First-principles data

formula; space group; system; experimental value; theory; remark; result
NbWSi4; Cmmm; (100) surface, 9.1 Å film; -; r²SCAN; -; work function φ 4.2 eV
alpha-cristobalite SiO2; P4_12_12, no. 92; Ga substituting for Si, 1 out of 8; -; GGA-PBE; doubtful: it includes the strain energy of another functional's geometry; substitution energy E_sub 5.8 eV
In; P6_3/mmc, no. 194; (10-10) facet, 11.4-Å-thick slab; In (I4/mmm): work function 4.1 eV (approximate); r²SCAN; -; work function φ 3.9 eV
HfSiC2; P3m1, no. 156; Ga substituting for Si (site 1 of 2), 1 out of 18; -; PET-OMat-S (machine-learned potential); -; substitution energy E_sub 1.3 eV